Computed values

According to TASK, a Ga dangling bond (backed by three N) with added SH near the interface of Al2SiO5 on GaN(0001) (0.8 Å into the GaN from interface 1, the Ga face, (0001), of GaN against Al2SiO5) (remark: one site in one model; one charge is only metastable; a lower structure may be missing; the passivant also bonds to other atoms; a nearby site is lower; a lower state of another sort isn't counted; its depth differs with its charge; the same calculation in HSE06 missed its lab check) has an E(+1/0) − E_V, with E_V of GaN of -0.32 eV. At the r2SCAN meta-GGA level, Ga_Si near the interface of the SiO2-capped polar faces of GaN (2.0 Å into the amorphous SiO2 from interface 2, the N face, (000-1), of GaN against SiO2, at a site bonded to 1 N + 3 O) (remark: one site in one model; one charge is only metastable; involves a charge at which the stack's own anions bond to each other; the same calculation in HSE06 missed its lab check) shows an E(+1/0) − E_V, with E_V of GaN of -0.37 eV.